InGeO3 (P-31m), Sb substituting for Ge, 1 in 6 / r2SCAN / unit-cell edge length a 5.380 Å / unit-cell edge length c 6.128 Å / average bond length at the dopant site (3 nearest neighbors) 1.954 Å / per-atom volume change ΔV/V_0 4.825 %
Ge1 Se8 V4 (F-43m, No. 216) / PBEsol+DMFT / largest screened d-shell local moment in the paramagnetic phase 1.519 μ_B / largest instantaneous d-shell magnetic moment 2.278 μ_B
Fe4 Ni5 Rh4 (P-1, No. 2), neutral Rh vacancy (VRh), supercell size: 26 atoms, reference: pure elements / MACE-MPA-0 (machine-learned potential) / defect formation enthalpy ΔH_f 1.67 eV
Pt1 Rh3 Y4 (P4/mmm, No. 123) / r2SCAN / unit-cell edge length a 4.838 Å / unit-cell edge length c 6.913 Å
Au1 Pd1 Sc1 Zn1 (F-43m, No. 216), neutral Pd antisite on the Zn site (PdZn), 32 atoms/cell / r2SCAN / average outward breathing displacement of the defect's nearest neighbours 0.084 Å / maximum displacement of a host atom from its unrelaxed position 0.093 Å
ordered In0.4Ga0.6P0.8As0.2 (Cm, No. 8), (0 1 0) surface plane, 4.0 Å thick layer / HSE06 / γ_surf 0.54 J m⁻²
Ag2Al (P-62m) / r²SCAN+rVV10 / volume 16.2 Å³ per atom
Cu1 Pt1 W1 (P4/nmm, No. 129), neutral Cu antisite on the W site (CuW), 54 atoms/cell / PBEsol / density of states N(E) averaged over approximately E_F ± 0.4 eV 0.445 states/eV per atom